Relaxed structures from a DFT study of Al substituting for Si at the coincidence interface of Si-terminated CoSi2(111) with two sheets of graphene

They can include metastable forms and reference structures, such as a clean host or a free molecule. Learned potentials proposed many of the starting structures, and made any amorphous part.

A periodic cell (AlC84Co36Si71), relaxed in r2SCAN+rVV10 with the first 69 atoms held:
192
Lattice="5.6295 9.7506 0 -11.259 0 0 0 0 20.6422" pbc="T T T"
C -9.938 0.454 15.361
C -2.432 0.453 15.366
C -4.844 0.918 15.366
C -1.091 0.918 15.361
C -7.257 1.382 15.364
C -3.504 1.382 15.369
C -9.669 1.847 15.358
C -5.916 1.847 15.364
C -8.33 2.31 15.364
C -0.823 2.311 15.358
C -3.235 2.775 15.366
C 0.517 2.775 15.361
C -5.648 3.239 15.358
C -1.894 3.239 15.364
C -8.061 3.704 15.366
C -4.308 3.704 15.361
C -6.72 4.168 15.361
C 0.786 4.169 15.366
C -1.627 4.632 15.364
C 2.126 4.632 15.369
C -4.04 5.097 15.358
C -0.287 5.098 15.364
C -6.452 5.561 15.358
C -2.7 5.56 15.364
C -5.112 6.025 15.361
C 2.394 6.025 15.366
C -0.019 6.489 15.358
C 3.735 6.489 15.364
C -2.432 6.954 15.366
C 1.321 6.954 15.361
C -4.844 7.419 15.366
C -1.091 7.419 15.361
C -3.504 7.883 15.369
C 4.002 7.883 15.364
C -5.916 8.348 15.364
C 1.59 8.347 15.358
C -0.823 8.812 15.358
C 2.929 8.811 15.364
C -3.236 9.276 15.366
C 0.517 9.275 15.361
C -1.895 9.74 15.364
C 5.611 9.74 15.358
Si -9.134 0.296 18.769
Si -5.378 0.299 18.769
Si -1.629 0.3 18.769
Si -3.504 3.547 18.769
Si 0.252 3.55 18.769
Si -7.258 3.551 18.769
Si -5.378 6.8 18.769
Si -1.629 6.801 18.769
Si 2.125 6.797 18.769
Co -9.133 2.464 19.424
Co -5.382 2.466 19.424
Co -1.626 2.467 19.424
Co -7.255 5.717 19.424
Co -3.503 5.714 19.424
Co 0.248 5.716 19.424
Co -5.382 8.966 19.424
Co -1.626 8.968 19.424
Co 2.126 8.964 19.424
Si -7.257 1.382 20.189
Si -3.504 1.382 20.186
Si 0.249 1.382 20.189
Si -5.38 4.632 20.189
Si -1.627 4.632 20.189
Si 2.126 4.632 20.186
Si -3.504 7.883 20.186
Si 0.249 7.883 20.189
Si 4.002 7.883 20.189
Si -9.134 2.462 1.067
Si -5.381 2.463 1.067
Si -1.628 2.463 1.067
Si -7.257 5.713 1.067
Si -3.505 5.713 1.065
Si 0.248 5.713 1.067
Si -5.381 8.962 1.065
Si -1.628 8.963 1.065
Si 2.125 8.963 1.067
Co -7.257 1.38 1.845
Co -3.504 1.379 1.843
Co 0.249 1.38 1.845
Co -5.381 4.63 1.845
Co -1.627 4.63 1.845
Co 2.126 4.629 1.844
Co -3.504 7.88 1.841
Co 0.249 7.879 1.845
Co 4.002 7.879 1.845
Si -9.133 0.295 2.574
Si -5.381 0.295 2.574
Si -1.627 0.296 2.574
Si -7.257 3.547 2.574
Si -3.504 3.546 2.574
Si 0.25 3.546 2.574
Si -5.379 6.797 2.573
Si -1.628 6.797 2.574
Si 2.125 6.795 2.574
Si -7.269 1.365 4.145
Si -3.517 1.366 4.141
Si 0.236 1.365 4.145
Si -5.392 4.615 4.145
Si -1.641 4.615 4.145
Si 2.113 4.616 4.147
Si -3.516 7.866 4.141
Si 0.236 7.867 4.145
Si 3.989 7.867 4.145
Co -9.146 0.283 4.873
Co -5.391 0.283 4.878
Co -1.642 0.283 4.878
Co -7.268 3.531 4.878
Co -3.516 3.53 4.877
Co 0.235 3.531 4.878
Co -5.394 6.782 4.873
Co -1.639 6.781 4.873
Co 2.113 6.784 4.878
Si -9.145 2.447 5.647
Si -1.638 2.45 5.648
Si -5.393 2.45 5.648
Si -7.267 5.701 5.647
Si -3.516 5.705 5.64
Si 0.235 5.701 5.648
Si -5.387 8.947 5.641
Si -1.644 8.947 5.642
Si 2.114 8.949 5.648
Si -9.146 0.276 7.189
Si -5.378 0.29 7.173
Si -1.658 0.289 7.173
Si -7.269 3.529 7.179
Si -3.517 3.51 7.173
Si 0.234 3.53 7.179
Si -5.393 6.782 7.188
Si -1.644 6.781 7.189
Si 2.112 6.782 7.179
Co -5.395 2.446 7.935
Co -1.64 2.446 7.935
Co -9.147 2.456 7.928
Co -7.28 5.691 7.928
Co -3.519 5.652 7.909
Co 0.244 5.691 7.929
Co 2.111 8.945 7.935
Co -5.432 8.968 7.911
Co -1.603 8.967 7.911
Si -7.279 1.363 8.583
Si -3.518 1.362 8.592
Si 0.243 1.364 8.577
Si -5.401 4.618 8.576
Si -1.637 4.619 8.583
Si 2.111 4.612 8.576
Si 0.233 7.855 8.577
Si 3.99 7.855 8.583
Al -3.518 7.862 8.733
C -6.259 0.411 11.999
C -2.506 0.411 12
C -8.673 0.877 11.997
C -4.919 0.875 12
C -7.332 1.34 11.993
C 0.174 1.34 12.004
C -9.744 1.805 12.002
C -2.238 1.805 12.002
C -4.652 2.268 12.001
C -0.899 2.269 12.004
C -7.063 2.734 11.998
C -3.311 2.733 12
C -5.724 3.196 12.004
C 1.783 3.197 12
C -8.136 3.661 11.999
C -0.63 3.66 11.998
C -3.043 4.126 11.998
C 0.71 4.125 11.998
C -5.455 4.59 12.005
C -1.702 4.59 11.994
C -7.868 5.055 12
C -4.115 5.053 12.004
C -6.528 5.519 12.003
C 0.978 5.518 12
C -1.433 5.983 11.998
C 2.318 5.983 11.998
C -3.846 6.446 12.001
C -0.094 6.447 12.003
C -6.26 6.911 11.998
C -2.506 6.911 11.999
C -4.92 7.375 11.999
C 2.586 7.376 11.997
C 0.174 7.84 12.004
C 3.927 7.84 11.994
C -2.237 8.305 12
C 1.515 8.305 12.003
C -4.652 8.769 12.001
C -0.897 8.769 12.004
C -3.311 9.234 11.998
C 4.196 9.234 11.999
C 1.783 9.697 12.001
C 5.535 9.697 12.004

A slab (AlC84Co36Si71), relaxed in r2SCAN+rVV10 with the first 69 atoms held:
192
Lattice="5.6295 9.7506 0 -11.259 0 0 0 0 30.24" pbc="T T F"
C -9.938 0.454 9.83
C -2.432 0.453 9.834
C -4.844 0.918 9.834
C -1.091 0.918 9.83
C -7.257 1.382 9.833
C -3.504 1.382 9.837
C -9.669 1.847 9.827
C -5.916 1.847 9.832
C -8.33 2.31 9.832
C -0.823 2.311 9.827
C -3.235 2.775 9.834
C 0.517 2.775 9.83
C -5.648 3.239 9.827
C -1.894 3.239 9.832
C -8.061 3.704 9.834
C -4.308 3.704 9.83
C -6.72 4.168 9.83
C 0.786 4.169 9.834
C -1.627 4.632 9.833
C 2.126 4.632 9.837
C -4.04 5.097 9.827
C -0.287 5.098 9.832
C -6.452 5.561 9.827
C -2.7 5.56 9.832
C -5.112 6.025 9.83
C 2.394 6.025 9.834
C -0.019 6.489 9.827
C 3.735 6.489 9.832
C -2.432 6.954 9.834
C 1.321 6.954 9.83
C -4.844 7.419 9.834
C -1.091 7.419 9.83
C -3.504 7.883 9.837
C 4.002 7.883 9.833
C -5.916 8.348 9.832
C 1.59 8.347 9.827
C -0.823 8.812 9.827
C 2.929 8.811 9.832
C -3.236 9.276 9.834
C 0.517 9.275 9.83
C -1.895 9.74 9.832
C 5.611 9.74 9.827
Si -9.134 0.296 13.237
Si -5.378 0.299 13.237
Si -1.629 0.3 13.237
Si -3.504 3.547 13.237
Si 0.252 3.55 13.237
Si -7.258 3.551 13.237
Si -5.378 6.8 13.237
Si -1.629 6.801 13.237
Si 2.125 6.797 13.237
Co -9.133 2.464 13.892
Co -5.382 2.466 13.892
Co -1.626 2.467 13.892
Co -7.255 5.717 13.892
Co -3.503 5.714 13.892
Co 0.248 5.716 13.892
Co -5.382 8.966 13.892
Co -1.626 8.968 13.892
Co 2.126 8.964 13.892
Si -7.257 1.382 14.658
Si -3.504 1.382 14.655
Si 0.249 1.382 14.657
Si -5.38 4.632 14.657
Si -1.627 4.632 14.658
Si 2.126 4.632 14.655
Si -3.504 7.883 14.655
Si 0.249 7.883 14.657
Si 4.002 7.883 14.658
C -6.235 0.351 6.458
C -2.483 0.351 6.458
C -8.648 0.816 6.458
C -4.895 0.816 6.458
C -7.308 1.28 6.458
C 0.198 1.28 6.458
C -9.721 1.744 6.458
C -2.214 1.744 6.458
C -4.627 2.209 6.458
C -0.874 2.208 6.458
C -7.04 2.673 6.458
C -3.287 2.673 6.458
C -5.699 3.137 6.458
C 1.807 3.137 6.458
C -8.112 3.601 6.458
C -0.606 3.601 6.458
C -3.019 4.066 6.458
C 0.734 4.066 6.458
C -5.431 4.53 6.458
C -1.678 4.53 6.458
C -7.844 4.994 6.458
C -4.091 4.994 6.458
C -6.504 5.459 6.458
C 1.003 5.459 6.458
C -1.41 5.923 6.458
C 2.343 5.923 6.458
C -3.823 6.387 6.458
C -0.07 6.387 6.458
C -6.236 6.852 6.458
C -2.483 6.851 6.458
C -4.895 7.316 6.458
C 2.611 7.316 6.458
C 0.198 7.78 6.458
C 3.951 7.78 6.458
C -2.214 8.245 6.458
C 1.539 8.245 6.458
C -4.627 8.709 6.458
C -0.874 8.709 6.458
C -3.287 9.173 6.458
C 4.219 9.173 6.458
C 1.807 9.637 6.458
C 5.56 9.637 6.458
Si -9.134 2.463 16.177
Si -5.382 2.464 16.177
Si -1.628 2.464 16.178
Si -7.257 5.714 16.177
Si -3.504 5.714 16.178
Si 0.247 5.714 16.178
Si -5.381 8.964 16.178
Si -1.628 8.964 16.179
Si 2.124 8.964 16.178
Co 2.127 4.632 16.95
Co -7.257 1.379 16.958
Co -3.505 1.381 16.951
Co 0.25 1.381 16.953
Co -5.382 4.632 16.953
Co -1.627 4.632 16.953
Co -3.503 7.882 16.957
Co 0.247 7.882 16.958
Co 4.002 7.88 16.953
Si -9.135 0.298 17.693
Si -5.379 0.298 17.693
Si -1.628 0.299 17.684
Si -7.258 3.546 17.687
Si -3.503 3.547 17.684
Si 0.249 3.548 17.684
Si -5.379 6.799 17.688
Si -1.628 6.796 17.693
Si 2.123 6.798 17.687
Si -5.416 4.631 19.249
Si 2.132 4.631 19.247
Si 3.988 7.844 19.25
Si -7.271 1.369 19.261
Si -3.515 1.37 19.26
Si 0.233 1.371 19.261
Si -1.641 4.616 19.262
Si -3.518 7.869 19.26
Si 0.235 7.869 19.261
Co -1.641 0.23 19.977
Co -9.145 0.284 19.996
Co -5.396 0.284 19.996
Co -7.272 3.537 19.993
Co -3.566 3.564 19.977
Co 0.283 3.563 19.978
Co -5.394 6.785 19.993
Co -1.641 6.789 19.996
Co 2.112 6.785 19.992
Si -9.144 2.45 20.77
Si -5.397 2.451 20.769
Al -1.641 2.453 20.802
Si -7.27 5.703 20.77
Si -3.516 5.707 20.77
Si 0.236 5.707 20.77
Si -5.39 8.952 20.77
Si -1.64 8.954 20.769
Si 2.109 8.952 20.769
Si -9.148 0.284 22.299
Si -5.396 0.284 22.298
Si -1.642 0.286 22.303
Si -7.272 3.533 22.295
Si -3.518 3.534 22.303
Si 0.233 3.534 22.303
Si -5.394 6.785 22.296
Si -1.642 6.785 22.299
Si 2.109 6.785 22.295
Co -9.147 2.448 23.053
Co -5.398 2.448 23.052
Co -7.272 5.701 23.053
Co -3.518 5.703 23.053
Co 0.233 5.704 23.053
Co -5.393 8.95 23.053
Co -1.643 8.951 23.053
Co 2.107 8.95 23.052
Co -1.643 2.45 23.17
Si -7.272 1.367 23.71
Si -3.529 1.361 23.728
Si 0.243 1.361 23.727
Si -5.395 4.617 23.702
Si -1.642 4.628 23.728
Si 2.109 4.617 23.702
Si -3.519 7.867 23.71
Si 0.234 7.868 23.709
Si 3.986 7.869 23.701

A slab (AlC84Co36Si71), relaxed in r2SCAN+rVV10 with the first 69 atoms held:
192
Lattice="5.6295 9.7506 0 -11.259 0 0 0 0 30.24" pbc="T T F"
C -9.938 0.454 9.83
C -2.432 0.453 9.834
C -4.844 0.918 9.834
C -1.091 0.918 9.83
C -7.257 1.382 9.833
C -3.504 1.382 9.837
C -9.669 1.847 9.827
C -5.916 1.847 9.832
C -8.33 2.31 9.832
C -0.823 2.311 9.827
C -3.235 2.775 9.834
C 0.517 2.775 9.83
C -5.648 3.239 9.827
C -1.894 3.239 9.832
C -8.061 3.704 9.834
C -4.308 3.704 9.83
C -6.72 4.168 9.83
C 0.786 4.169 9.834
C -1.627 4.632 9.833
C 2.126 4.632 9.837
C -4.04 5.097 9.827
C -0.287 5.098 9.832
C -6.452 5.561 9.827
C -2.7 5.56 9.832
C -5.112 6.025 9.83
C 2.394 6.025 9.834
C -0.019 6.489 9.827
C 3.735 6.489 9.832
C -2.432 6.954 9.834
C 1.321 6.954 9.83
C -4.844 7.419 9.834
C -1.091 7.419 9.83
C -3.504 7.883 9.837
C 4.002 7.883 9.833
C -5.916 8.348 9.832
C 1.59 8.347 9.827
C -0.823 8.812 9.827
C 2.929 8.811 9.832
C -3.236 9.276 9.834
C 0.517 9.275 9.83
C -1.895 9.74 9.832
C 5.611 9.74 9.827
Si -9.134 0.296 13.237
Si -5.378 0.299 13.237
Si -1.629 0.3 13.237
Si -3.504 3.547 13.237
Si 0.252 3.55 13.237
Si -7.258 3.551 13.237
Si -5.378 6.8 13.237
Si -1.629 6.801 13.237
Si 2.125 6.797 13.237
Co -9.133 2.464 13.892
Co -5.382 2.466 13.892
Co -1.626 2.467 13.892
Co -7.255 5.717 13.892
Co -3.503 5.714 13.892
Co 0.248 5.716 13.892
Co -5.382 8.966 13.892
Co -1.626 8.968 13.892
Co 2.126 8.964 13.892
Si -7.257 1.382 14.658
Si -3.504 1.382 14.655
Si 0.249 1.382 14.657
Si -5.38 4.632 14.657
Si -1.627 4.632 14.658
Si 2.126 4.632 14.655
Si -3.504 7.883 14.655
Si 0.249 7.883 14.657
Si 4.002 7.883 14.658
C -6.345 0.389 6.454
C -2.592 0.389 6.456
C -8.758 0.853 6.455
C -5.005 0.853 6.454
C -7.418 1.317 6.454
C 0.088 1.317 6.456
C -9.83 1.782 6.456
C -2.324 1.782 6.456
C -4.737 2.246 6.454
C -0.984 2.246 6.456
C -7.149 2.71 6.454
C -3.397 2.71 6.454
C -5.809 3.175 6.453
C 1.697 3.175 6.454
C -8.222 3.639 6.454
C -0.716 3.639 6.454
C -3.128 4.103 6.454
C 0.625 4.103 6.454
C -5.541 4.568 6.453
C -1.788 4.567 6.454
C -7.954 5.032 6.454
C -4.201 5.032 6.454
C -6.613 5.496 6.454
C 0.893 5.496 6.453
C -1.52 5.96 6.453
C 2.233 5.96 6.454
C -3.933 6.425 6.455
C -0.18 6.425 6.453
C -6.345 6.889 6.456
C -2.592 6.889 6.454
C -5.005 7.353 6.456
C 2.501 7.353 6.455
C 0.089 7.818 6.453
C 3.841 7.818 6.456
C -2.324 8.282 6.454
C 1.429 8.282 6.454
C -4.737 8.746 6.457
C -0.984 8.746 6.454
C -3.397 9.211 6.456
C 4.11 9.211 6.457
C 1.697 9.675 6.455
C 5.45 9.675 6.457
Si -9.134 2.464 16.178
Si -5.382 2.465 16.176
Si -1.628 2.464 16.178
Si -7.257 5.714 16.176
Si -3.505 5.714 16.176
Si 0.248 5.715 16.178
Si -5.382 8.964 16.178
Si -1.627 8.965 16.178
Si 2.124 8.964 16.178
Co -7.257 1.381 16.956
Co -3.504 1.381 16.954
Co 0.249 1.381 16.956
Co -5.38 4.632 16.954
Co -1.627 4.631 16.956
Co 2.125 4.631 16.954
Co -3.504 7.882 16.954
Co 0.249 7.881 16.956
Co 4.002 7.882 16.956
Si -9.134 0.298 17.686
Si -5.381 0.298 17.686
Si -1.628 0.298 17.686
Si -7.257 3.549 17.685
Si -3.505 3.548 17.685
Si 0.249 3.548 17.686
Si -5.38 6.798 17.685
Si -1.629 6.797 17.687
Si 2.126 6.797 17.687
Si -7.269 1.369 19.256
Si -3.518 1.369 19.255
Si 0.236 1.369 19.259
Si -5.394 4.62 19.254
Si -1.641 4.621 19.256
Si 2.112 4.621 19.255
Si -3.516 7.869 19.255
Si 0.236 7.87 19.255
Si 3.988 7.869 19.256
Co -9.145 0.285 19.989
Co -5.393 0.285 19.991
Co -1.642 0.285 19.989
Co -7.272 3.536 19.984
Co -3.516 3.535 19.985
Co 0.236 3.539 19.989
Co -5.393 6.788 19.985
Co -1.639 6.788 19.991
Co 2.111 6.787 19.991
Si -9.144 2.455 20.761
Si -5.393 2.46 20.755
Si -1.642 2.455 20.761
Si -7.264 5.701 20.756
Si -3.521 5.701 20.756
Si 0.237 5.703 20.763
Si -5.392 8.952 20.761
Si -1.641 8.955 20.763
Si 2.114 8.955 20.762
Si -9.146 0.284 22.291
Si -5.395 0.266 22.287
Si -1.643 0.284 22.291
Si -7.27 3.537 22.3
Si -3.521 3.536 22.3
Si 0.234 3.537 22.291
Si -5.394 6.783 22.301
Si -1.625 6.795 22.288
Si 2.095 6.795 22.287
Co -9.158 2.446 23.041
Co -5.396 2.408 23.025
Co -1.634 2.446 23.041
Co -7.309 5.723 23.026
Co -3.481 5.722 23.027
Co -5.395 8.962 23.041
Co -1.643 8.952 23.05
Co 2.112 8.952 23.05
Co 0.235 5.7 23.05
Si -7.279 1.374 23.7
Si -3.514 1.375 23.701
Si 0.233 1.367 23.7
Si -1.645 4.61 23.701
Si 2.114 4.609 23.7
Si -3.527 7.869 23.7
Si 0.234 7.868 23.717
Si 3.996 7.87 23.701
Al -5.395 4.618 23.857

A slab (AlC84Co36Si71), relaxed in r2SCAN+rVV10 with the first 69 atoms held:
192
Lattice="5.6295 9.7506 0 -11.259 0 0 0 0 30.24" pbc="T T F"
C -9.938 0.454 9.83
C -2.432 0.453 9.834
C -4.844 0.918 9.834
C -1.091 0.918 9.83
C -7.257 1.382 9.833
C -3.504 1.382 9.837
C -9.669 1.847 9.827
C -5.916 1.847 9.832
C -8.33 2.31 9.832
C -0.823 2.311 9.827
C -3.235 2.775 9.834
C 0.517 2.775 9.83
C -5.648 3.239 9.827
C -1.894 3.239 9.832
C -8.061 3.704 9.834
C -4.308 3.704 9.83
C -6.72 4.168 9.83
C 0.786 4.169 9.834
C -1.627 4.632 9.833
C 2.126 4.632 9.837
C -4.04 5.097 9.827
C -0.287 5.098 9.832
C -6.452 5.561 9.827
C -2.7 5.56 9.832
C -5.112 6.025 9.83
C 2.394 6.025 9.834
C -0.019 6.489 9.827
C 3.735 6.489 9.832
C -2.432 6.954 9.834
C 1.321 6.954 9.83
C -4.844 7.419 9.834
C -1.091 7.419 9.83
C -3.504 7.883 9.837
C 4.002 7.883 9.833
C -5.916 8.348 9.832
C 1.59 8.347 9.827
C -0.823 8.812 9.827
C 2.929 8.811 9.832
C -3.236 9.276 9.834
C 0.517 9.275 9.83
C -1.895 9.74 9.832
C 5.611 9.74 9.827
Si -9.134 0.296 13.237
Si -5.378 0.299 13.237
Si -1.629 0.3 13.237
Si -3.504 3.547 13.237
Si 0.252 3.55 13.237
Si -7.258 3.551 13.237
Si -5.378 6.8 13.237
Si -1.629 6.801 13.237
Si 2.125 6.797 13.237
Co -9.133 2.464 13.892
Co -5.382 2.466 13.892
Co -1.626 2.467 13.892
Co -7.255 5.717 13.892
Co -3.503 5.714 13.892
Co 0.248 5.716 13.892
Co -5.382 8.966 13.892
Co -1.626 8.968 13.892
Co 2.126 8.964 13.892
Si -7.257 1.382 14.658
Si -3.504 1.382 14.655
Si 0.249 1.382 14.657
Si -5.38 4.632 14.657
Si -1.627 4.632 14.658
Si 2.126 4.632 14.655
Si -3.504 7.883 14.655
Si 0.249 7.883 14.657
Si 4.002 7.883 14.658
C -6.279 0.404 6.46
C -2.526 0.404 6.46
C -8.691 0.869 6.46
C -4.938 0.869 6.46
C -7.351 1.333 6.46
C 0.155 1.333 6.459
C -9.764 1.797 6.46
C -2.257 1.797 6.46
C -4.67 2.262 6.459
C -0.917 2.261 6.46
C -7.083 2.726 6.46
C -3.33 2.726 6.46
C -5.743 3.19 6.46
C 1.764 3.19 6.46
C -8.155 3.655 6.46
C -0.649 3.655 6.46
C -3.062 4.119 6.46
C 0.691 4.119 6.46
C -5.474 4.583 6.459
C -1.722 4.583 6.46
C -7.887 5.048 6.46
C -4.134 5.047 6.46
C -6.547 5.512 6.46
C 0.959 5.512 6.46
C -1.453 5.976 6.46
C 2.3 5.976 6.46
C -3.866 6.44 6.46
C -0.113 6.44 6.46
C -6.279 6.905 6.46
C -2.526 6.905 6.46
C -4.938 7.369 6.46
C 2.568 7.369 6.46
C 0.155 7.833 6.459
C 3.908 7.833 6.46
C -2.258 8.298 6.46
C 1.495 8.298 6.46
C -4.67 8.762 6.46
C -0.917 8.762 6.46
C -3.33 9.226 6.46
C 4.176 9.226 6.46
C 1.764 9.691 6.46
C 5.516 9.691 6.46
Si -9.134 2.463 16.179
Si -5.383 2.463 16.177
Si -1.626 2.463 16.177
Si -7.258 5.715 16.178
Si -3.504 5.716 16.176
Si 0.249 5.715 16.178
Si -5.381 8.965 16.179
Si -1.629 8.965 16.179
Si 2.125 8.963 16.178
Co -7.257 1.381 16.957
Co -3.504 1.38 16.952
Co 0.249 1.381 16.957
Co -5.381 4.632 16.954
Co -1.626 4.632 16.954
Co 2.126 4.631 16.951
Co -3.504 7.882 16.956
Co 0.249 7.882 16.953
Co 4.002 7.882 16.954
Si -9.133 0.298 17.69
Si -5.38 0.297 17.688
Si -1.628 0.297 17.689
Si -7.257 3.549 17.688
Si -3.503 3.548 17.661
Si 0.25 3.549 17.688
Si -5.381 6.798 17.688
Si -1.627 6.798 17.688
Si 2.125 6.798 17.685
Si -7.27 1.37 19.26
Si -3.517 1.363 19.257
Si 0.235 1.37 19.26
Si -5.399 4.623 19.258
Si -1.635 4.623 19.257
Si 2.112 4.62 19.253
Si -3.517 7.869 19.259
Si 0.236 7.87 19.254
Si 3.989 7.87 19.254
Co -3.517 3.536 19.936
Co -9.147 0.286 19.994
Co -5.395 0.283 19.99
Co -1.639 0.283 19.991
Co -7.274 3.538 19.99
Co 0.24 3.537 19.99
Co -5.396 6.79 19.991
Co -1.638 6.789 19.991
Co 2.113 6.787 19.986
Si -9.146 2.455 20.766
Si -5.396 2.452 20.771
Si -1.636 2.452 20.772
Si -7.27 5.705 20.762
Si -3.516 5.708 20.773
Si 0.238 5.705 20.762
Si -5.394 8.954 20.767
Si -1.639 8.953 20.766
Si 2.113 8.953 20.762
Si -9.148 0.285 22.293
Si -5.394 0.283 22.291
Si -1.642 0.283 22.292
Si -7.273 3.537 22.291
Al -3.518 3.535 22.314
Si 0.237 3.537 22.291
Si -5.396 6.786 22.292
Si -1.639 6.786 22.292
Si 2.112 6.786 22.287
Co -7.275 5.704 23.046
Co 0.238 5.703 23.045
Co 2.111 8.948 23.046
Co -5.442 2.424 23.078
Co -1.593 2.424 23.079
Co -9.148 2.455 23.052
Co -3.518 5.757 23.08
Co -5.398 8.95 23.053
Co -1.639 8.95 23.052
Si -7.3 1.351 23.722
Si -3.518 1.353 23.708
Si 0.265 1.351 23.723
Si -5.408 4.625 23.708
Si -1.628 4.626 23.709
Si 2.111 4.62 23.699
Si -3.518 7.902 23.724
Si 0.237 7.866 23.699
Si 3.984 7.866 23.699
